First-principles data

crystal; space group; system; theory; result; experimental value
GeSnS2; P4mm; -; rev-vdW-DF2; "unit-cell edge length a 4.755 angstrom; c lattice constant 4.116 angstrom; crystal density 4.559 g/cm^3; mean NN distance 2.615 angstrom; minimum distance from S to its nearest neighbors 2.577 angstrom; longest S–neighbour distance in the first coordination sphere 2.730 angstrom"; -
Pt₂SnSi; Pmn2₁; biaxially strained by +1% in the (001) plane; r²SCAN; "unit-cell edge length a 3.637 angstrom; b-axis length 6.352 angstrom; c lattice constant 6.049 angstrom; crystal density 12.76 g/cm^3; mean NN distance 2.535 angstrom; minimum distance from Pt to its nearest neighbors 2.451 angstrom"; -
Ca₂CoAg; P4/mmm; -; PBEsol; total magnetic moment per atom 0.16 μ_B/atom; -
omega-phase titanium; -; -; PBEsol; "unit-cell edge length a 4.506 angstrom; c lattice constant 2.796 angstrom; crystal density 4.850 g/cm^3; mean NN distance 2.666 angstrom"; "a = 4.63, c = 2.81 Å (ω); Ti (P63/mmc): density 4.5 g/cm³ (wire)"
Mn₂NiCuSb₂; R3m; -; PET-OMat-S (machine-learned potential); cell volume per atom 18.1 A^3/atom; -
cubic SrTiO3; Pm-3m; +1.6% uniaxial strain along [110], other dimensions held; PBE; "strain energy per atom 2.945 meV per atom; tension-positive uniaxial stress 4.815 GPa"; -
BST 50/50 (BaSrTi₂O₆); Amm2; ε_[010] = -1.5%, uniaxial; PBE; "unit-cell edge length a 3.958 angstrom; b-axis length 7.800 angstrom; c lattice constant 8.424 angstrom; crystal density 5.320 g/cm^3; mean NN distance 2.058 angstrom; minimum distance from Ba to its nearest neighbors 2.744 angstrom"; -
Ta₃VSe₁₀; Amm2; -; PBE+U; cell volume per atom 33.3 A^3/atom; -